Computed values

According to r²SCAN+rVV10, the (001) surface plane of defect chalcopyrite zinc indium selenide (a half-occupied layer of In termination above 2 Se, from the bulk band edges) has an ionization potential of 5.80 eV. At the r²SCAN+rVV10 level, the (101) surface plane of chalcopyrite In0.5Ga0.5Sb (a half-occupied layer of Sb termination above In, from the bulk band edges) shows an ionization potential of 4.51 eV. According to HSE, the (001) surface of Y2Ge2O7 (space group P43212) (ending in half a plane of Y2Ge2O2 over O, from the bulk band edges) has an ionization potential of 7.26 eV. According to HSE, the (11-26) surface plane of MgTi2(PO4)3 (space group R-3c, rhombohedral) (O (out of 4 O) termination above 2 O, O (out of P2O), 2 Ti, PO3, a half-occupied layer of Mg, 2 P (out of P2O), 3 O (out of 4 O) and O, from the bulk band edges) has an ionization potential of 5.36 eV. According to HSE, the (110) surface plane of Ba3Ca2Si2N6 (space group C2/c, monoclinic) (N termination above Ba, from the bulk band edges) has an ionization potential of 2.56 eV. At the HSE level, the (001) surface plane of K2PtTe2 (space group Immm, orthorhombic) (K termination above PtTe2, from the bulk band edges) shows an ionization potential of 2.72 eV. According to r²SCAN+rVV10, the (100) surface plane of TeSe2 (space group C2/m, monoclinic) (Se termination above Te, from the bulk band edges) has an ionization potential of 5.14 eV. According to HSE, the (01-12) surface plane of CaPdF6 (space group R-3, rhombohedral) (F termination above 2 F, from the bulk band edges) has an ionization potential of 10.54 eV. According to HSE, the (110) surface plane of AgMg2InS4 (space group I-42m, tetragonal) (AgInS2 termination above Mg2S2, from the bulk band edges) has an ionization potential of 6.87 eV. At the r²SCAN level, the (010) surface plane of Mg2TaN3 (space group Cmc2_1, orthorhombic) (Mg2TaN3 termination above Mg2TaN3, from the bulk band edges) shows an ionization potential of 4.58 eV. At the HSE level, the (101) surface plane of BaDy2PdO5 (space group P4/mbm, tetragonal) (Dy termination above 2 O, from the bulk band edges) (remark: 4f levels left out) shows an ionization potential of 4.88 eV. At the HSE level, the (20-1) surface plane of B-type gadolinium sesquioxide (O termination above O and 2 Gd, from the bulk band edges) shows an ionization potential of 6.97 eV. At the r²SCAN+U level, the (01-12) surface plane of KFe3(SeO4)2(OH)6 (space group R-3m, rhombohedral) (O termination above 3 O, from the bulk band edges) shows an ionization potential of 7.69 eV. At the HSE level, the (100) surface plane of Ag3SbO4 (space group P4_122, tetragonal) (Ag termination above Ag and Sb, from the bulk band edges) shows an ionization potential of 6.35 eV. According to r²SCAN+rVV10, the (010) surface of anorpiment (As2S3) (space group P-1) (ending in S over S and As, from the bulk band edges) has an ionization potential of 6.09 eV. At the r²SCAN level, the (101) surface of AgCu2PS4 (space group I-42m) (ending in half a plane of Ag over S, from the bulk band edges) shows an ionization potential of 4.99 eV. According to r²SCAN, the (11-20) surface of Lu3AlO6 (space group R-3) (ending in half a plane of O over Lu, from the bulk band edges) has an ionization potential of 5.55 eV. At the HSE level, the (110) surface plane of MgHgCd2Se4 (space group I-42m, tetragonal) (MgHgSe2 termination above Cd2Se2, from the bulk band edges) shows an ionization potential of 6.33 eV. At the r²SCAN level, the (101) surface of Na2Cr2O7 (space group P-1) (ending in O over NaO2, from the bulk band edges) shows an ionization potential of 7.69 eV. According to r²SCAN, the (010) surface plane of Ga4NbO8 (space group C2/m, monoclinic) (GaO1.5 (out of Ga4NbO8) termination above Ga3NbO6.5 (out of Ga4NbO8) and Ga4NbO8, from the bulk band edges) has an ionization potential of 4.49 eV. According to HSE, the (001) surface plane of Ba2MnO3 (space group C2/c, monoclinic) (O termination above Ba, from the bulk band edges) has an ionization potential of 4.09 eV. According to r²SCAN, the (102) surface plane of chalcopyrite-type CuPN2 (N termination above Cu2P2N2, from the bulk band edges) has an ionization potential of 5.56 eV. According to r²SCAN, the (001) surface plane of K2HgCl4·H2O (space group Pbam, orthorhombic) (K2Cl2 termination above 2 H, from the bulk band edges) has an ionization potential of 5.88 eV. At the r²SCAN+rVV10 level, the (0001) surface plane of ordered W0.75Mo0.25S2 (space group P-6m2, hexagonal) (S termination above W, S, S and Mo, from the bulk band edges) shows an ionization potential of 5.31 eV. According to HSE, the (001) surface plane of BiMoO4F (space group C2/m, monoclinic) (Bi termination above O2F, from the bulk band edges) has an ionization potential of 7.52 eV. According to HSE, the (001) surface plane of PbSnTe2 (space group P4/mmm, tetragonal) (SnTe termination above PbTe, from the bulk band edges) has an ionization potential of 4.19 eV. At the HSE level, the (10-1) surface of Ba2BiO4 (space group P1) (ending in half a plane of BiO2 over Ba, from the bulk band edges) shows an ionization potential of 3.32 eV. At the r²SCAN+rVV10 level, the (101) surface of AgAlTe2 (space group I-42d) (ending in Te over Al, from the bulk band edges) shows an ionization potential of 5.43 eV. According to r²SCAN, the (110) surface of Ba2CaWO6 (space group I4/m) (ending in O over CaWO2, from the bulk band edges) has an ionization potential of 5.86 eV. At the r²SCAN level, the (22-1) surface plane of α-potassium yttrium double tungstate (O termination above KWO, from the bulk band edges) shows an ionization potential of 7.19 eV. According to r²SCAN+rVV10, the (001) surface plane of BaAgScTe3 (space group P2_1/m, monoclinic) (Te termination above Te and Sc, from the bulk band edges) has an ionization potential of 5.08 eV. According to HSE, the (011) surface plane of SrAl2S4 (strontium thioaluminate) (space group Cccm, orthorhombic) (2 S termination above Al, from the bulk band edges) has an ionization potential of 7.35 eV.